First-principles data

formula  case  theory  remark  core-level Ir 4f7/2 binding energy (from the Fermi level, calibrated to one measured line) [eV]  core-level Ir 4f7/2 binding-energy shift (relative to the substrate's own line) [eV]  initial-state part of the Ir 4f7/2 shift (relative to the substrate's own line) [eV]  final-state (screening) part of the Ir 4f7/2 shift (relative to the substrate's own line) [eV]
bare Ir(111)  surface Ir atom (bonded to 9 Ir, and to P of the adsorbate; 0.1 Å above the adsorbate-free surface's top heavy atom; one of 3 alike) beside reacted PCl3 (split into ClP (on Ir) and 2 × Cl (on Ir)), coverage 0.98 per nm²  r²SCAN ΔSCF on r²SCAN+rVV10 geometries  its lab check passed, but had no case like this; other products may be lower  60.54  -0.27  -0.38  0.11